rev-vdW-DF2 gives a neutral tellurium self-interstitial in trigonal Se<sub>2</sub>TaTe<sub>2</sub>Zr (No. 164) (24-atom supercell, elemental reference states) (remark: doubtful: it includes the strain energy of another functional's geometry) a formation energy of 2.1 eV.
optB86b-vdW predicts that tetragonal AlAs<sub>2</sub>Ga<sub>3</sub>P<sub>2</sub> (No. 115) has a calculated widest gap near the Fermi level of 1.163 eV and a calculated gap between filled and empty levels of 1.163 eV.
r²SCAN predicts that the tetragonal BiHfMg (100) surface (No. 129) (10.8 Å slab) has a mean distance to the nearest neighbour of 2.999 Å, a distance between the film's outermost nuclei of 9.216 Å and a shortest distance between two atoms of 2.965 Å.
HSE06 predicts that the monoclinic Ca<sub>2</sub>N<sub>3</sub>Nb (001) surface (No. 15) (5.3 Å slab) has an ionization energy of 4.0 eV.
PBEsol+DMFT predicts that Ga substituting for Zn in Ti2PdZn (F-43m) (1 in 8) has a largest lasting moment of a d shell in the paramagnet of 1.300 μB and a largest instantaneous moment of a d shell of 2.019 μB.
r²SCAN predicts that Mn4FeRh7Si4 (P-43m) has a net magnetic moment of 1.2 μB/atom.
LDA gives a hafnium-for-indium substitution (next to 2 As and 2 Sb) in monoclinic As<sub>3</sub>GaIn<sub>3</sub>Sb (No. 6) (1 out of 12) (remark: doubtful: it includes the strain energy of another functional's geometry) a substitution energy of 0.5 eV.
r²SCAN+rVV10 gives a zirconium-for-hafnium substitution in trigonal HfPTi (No. 157) (1 out of 9) a density of states within about 0.4 eV of the Fermi level of 0.793 states/eV per atom.
PBEsol gives the tetragonal BaRh<sub>2</sub>Zn<sub>2</sub> (100) surface (No. 139) (6.7 Å slab) a surface energy of 1.2 J/m2.
HSE06 gives a copper-for-tin substitution in cubic SnTa<sub>3</sub> (No. 223) (1 out of 8) a substitution energy of 2.0 eV.
vdW-DF-C09 gives the (11-20) surface of Ti3VCN3 (R3m) (7.4 Å film) a calculated band gap of 0.0 eV.
r²SCAN predicts that a neutral vacant antimony site (next to 3 Al and 1 Ga) in rhombohedral AlAs<sub>3</sub>Ga<sub>3</sub>Sb (No. 160) (calculated in a cell of 48 atoms) has a mean outward shift of the defect site's first shell of neighbours of -0.493 Å and a largest shift of a host atom of 0.569 Å.
HSE12s predicts that monoclinic As<sub>3</sub>B<sub>2</sub>In<sub>2</sub>P (No. 8) has a calculated smallest direct gap of 0.379 eV and a hole mass (harmonic mean over directions) of 0.196 m_e.
PBEsol+DMFT predicts that the tetragonal GaRh<sub>2</sub>V (100) surface (No. 139) (5.9 Å slab) has a largest lasting moment of a d shell in the paramagnet of 2.058 μB and a largest instantaneous moment of a d shell of 2.579 μB.
HSE06 predicts that the hexagonal CuGdGe (11-20) surface (No. 194) (8.4 Å slab) (remark: doubtful: it includes the strain energy of another functional's geometry) has a surface energy of 1.5 J/m2.
HISS predicts that the orthorhombic Ba<sub>2</sub>MgP<sub>2</sub> (100) surface (No. 36) (4.4 Å slab) has an electron affinity of 1.1 eV.
PBEsol+DMFT gives a neutral vacant aluminum site (14-fold site) in tetragonal Al<sub>4</sub>Co<sub>3</sub>Mn (No. 123) (calculated in a cell of 32 atoms) a largest lasting moment of a d shell in the paramagnet of 2.721 μB and a largest instantaneous moment of a d shell of 3.074 μB.
rev-vdW-DF2 gives a neutral F interstitial in ZrP2O6F2 (P-3) (33-atom cell) (remark: doubtful: the moment doesn't fit the electron count, so bands are partly filled on this k-mesh) a calculated widest gap near the Fermi level of 4.510 eV and a calculated gap between filled and empty levels of 0.000 eV.
PBEsol predicts that the tetragonal Pd<sub>4</sub>Si<sub>2</sub>Sr (001) surface (No. 136) (5.6 Å slab) has a surface energy of 1.5 J/m2.
rev-vdW-DF2 predicts that monoclinic AlGa<sub>3</sub>SeTe<sub>3</sub> (No. 8) has a lattice constant a of 6.960 Å, a lattice constant b of 4.026 Å, a lattice constant c of 16.74 Å, a density of 4.943 g/cm³, a mean distance to the nearest neighbour of 2.553 Å and a mean distance from Te to its 3 nearest neighbours of 2.671 Å.
r²SCAN predicts that the (111) surface of K2VBr6 (Fm-3m) (17.6 Å film) has a surface energy of 0.0 J/m2.
PBEsol gives the trigonal AgAuIn<sub>2</sub>Ni (11-20) surface (No. 156) (8.8 Å slab) a work function of 4.5 eV.
PBEsol predicts that neutral argon in an interstitial position in tetragonal Au<sub>2</sub>RhY (No. 123) (32-atom supercell, elemental reference states) has a formation energy of 7.0 eV.
r²SCAN gives a zirconium-for-gold substitution in tetragonal Au<sub>2</sub>Ti (No. 139) (1 out of 18) a substitution energy of 1.0 eV.
PET-OMat-S (machine-learned potential) gives the tetragonal GeTa<sub>2</sub> (101) surface (No. 140) (10.0 Å slab) a surface energy of 2.0 J/m2.
MACE-MPA-0 (machine-learned potential) gives Nb substituting for V in Ti4VN4 (I4/m) (1 in 4) a substitution energy of 0.0 eV.
LDA gives tetragonal Mg<sub>4</sub>ScZn<sub>5</sub> (No. 123) (remark: doubtful: it includes the strain energy of another functional's geometry) a formation energy of -0.1 eV/atom.
PBEsol gives the (10-10) surface of Y2PdAs2 (P63mc) (7.4 Å film) (remark: doubtful) a density of states within about 0.2 eV of the Fermi level of 0.453 states/eV per atom.
BEEF-vdW predicts that orthorhombic LaNNi<sub>2</sub>P (No. 63) (remark: doubtful: it includes the strain energy of another functional's geometry) has a formation energy of -0.8 eV/atom.
vdW-DF-cx gives neutral strontium on the yttrium site in orthorhombic CuS<sub>3</sub>SrY (No. 63) (36-atom supercell, elemental reference states) (remark: doubtful: it includes the strain energy of another functional's geometry) a formation energy of 1.8 eV.
HSE06 predicts that a silicon-for-carbon substitution in hexagonal CSb<sub>2</sub>Ti<sub>6</sub> (No. 189) (1 out of 6) has a substitution energy of -1.4 eV.
r²SCAN+SOC gives the hexagonal Cu<sub>4</sub>Hf<sub>3</sub>Si<sub>2</sub> (10-10) surface (No. 189) (10.8 Å slab) (remark: doubtful: it includes the strain energy of another functional's geometry) a surface energy of 2.4 J/m2.